Within GGA-PBEsol, Mn substituting for Fe (site 2 of 2) in Fe3Pt4Cu in P4/mmm (8.33% Mn) is found to have an a of 2.714 Å, a cell parameter along the c axis of 14.56 Å, a doped-site bond distance d_avg, averaged over the 12 nearest neighbours of 2.669 Å and a change in average atomic volume of 0.341 %.
tetragonal BaGaAl in P4/nmm, #129 was studied in r²SCAN, where its a equals 4.479 Å and its cell parameter along the c axis equals 8.360 Å.
trigonal SrRuTeO6 in P312, #149 was studied in HSE, where its a equals 5.218 Å and its cell parameter along the c axis equals 5.382 Å.
Substitutional scandium on the zirconium site (Sc_Zr) (site 1 of 2) in monoclinic Zr4TiC5 in C2/m, #12 (1/12 substitution) was studied in r²SCAN, where its a equals 5.689 Å, its lattice constant b equals 3.282 Å, its cell parameter along the c axis equals 13.49 Å, its doped-site bond distance d_avg, averaged over the 6 nearest neighbours equals 2.351 Å and its change in average atomic volume equals -0.222 %.
Substitutional silver on the palladium site (Ag_Pd) (next to 3 Co, 3 Ni and 6 Pd) in rhombohedral CoPd2Ni4 in R3m, #160 (x_Ag = 25%) was studied in GGA-PBEsol, where its a equals 2.581 Å, its cell parameter along the c axis equals 43.39 Å, its doped-site bond distance d_avg, averaged over the 12 nearest neighbours equals 2.647 Å and its change in average atomic volume equals 1.072 %.
Within r²SCAN, P substituting for Se (site 3 of 5) in Cd3Hg2Se5 in Cm (1 in 15) is found to have an a of 14.37 Å, a lattice constant b of 4.334 Å, a cell parameter along the c axis of 10.63 Å, a doped-site bond distance d_avg, averaged over the 4 nearest neighbours of 2.489 Å and a change in average atomic volume of -1.005 %.
tetragonal Sc4ZrRh5 in P4/mmm, #123 was studied in r²SCAN, where its a equals 3.191 Å, its cell parameter along the c axis equals 16.51 Å, its volumetric mass density equals 7.762 g cm⁻³, its mean nearest-neighbour distance equals 2.786 Å and its separation of the closest pair of atoms equals 2.769 Å.
Substitutional manganese on the chromium site (Mn_Cr) in tetragonal TiCr2Pt9 in P4/mmm, #123 (1/8 substitution) was studied in GGA-PBEsol, where its a equals 3.878 Å, its cell parameter along the c axis equals 11.63 Å, its doped-site bond distance d_avg, averaged over the 12 nearest neighbours equals 2.753 Å and its change in average atomic volume equals 0.055 %.
Within r²SCAN, trigonal Mg6PtIn2 in P31m, #157 is found to have an a of 8.024 Å and a cell parameter along the c axis of 3.406 Å.
tetragonal WNi4 in I4/m, #87 was studied in r²SCAN, where its a equals 5.685 Å, its cell parameter along the c axis equals 3.514 Å, its volumetric mass density equals 12.24 g cm⁻³, its mean nearest-neighbour distance equals 2.509 Å and its avg. distance from W to its 12 NNs equals 2.526 Å. Experimentally, WNi4 (I4/m) has a = 5.73, c = 3.55 Å (body-centred tetragonal).
Within r²SCAN, substitutional ruthenium on the iron site (Ru_Fe) in tetragonal Y2NbFeSi2 in P-4m2, #115 (1/4 substitution) is found to have an a of 3.959 Å, a cell parameter along the c axis of 7.535 Å, a doped-site bond distance d_avg, averaged over the 8 nearest neighbours of 2.693 Å and a change in average atomic volume of -0.029 %.
Within r²SCAN, substitutional magnesium on the indium site (Mg_In) in tetragonal LiCd2InTe4 in I-42m, #121 (1/4 substitution) is found to have an a of 6.526 Å, a cell parameter along the c axis of 12.83 Å, a doped-site bond distance d_avg, averaged over the 4 nearest neighbours of 2.786 Å and a change in average atomic volume of -0.656 %.
Within r²SCAN, SrGe2O5 in P-1 is found to have an a of 5.565 Å, a lattice constant b of 5.632 Å and a cell parameter along the c axis of 6.936 Å.
Within r²SCAN, tetragonal Zr5FeZn4 in P4/mmm, #123 is found to have an a of 3.305 Å, a cell parameter along the c axis of 16.50 Å, a volumetric mass density of 7.127 g cm⁻³, a mean nearest-neighbour distance of 2.849 Å and a separation of the closest pair of atoms of 2.795 Å.
Within GGA-PBEsol, tetragonal Mg2LaPd2 in I4/mmm, #139 is found to have an a of 4.115 Å and a cell parameter along the c axis of 12.37 Å.
Within r²SCAN, substitutional cadmium on the zinc site (Cd_Zn) in hexagonal Zr4ZnInC2 in P-6m2, #187 (1/4 substitution) is found to have an a of 3.340 Å, a cell parameter along the c axis of 14.85 Å, a doped-site bond distance d_avg, averaged over the 12 nearest neighbours of 3.214 Å and a change in average atomic volume of 0.965 %.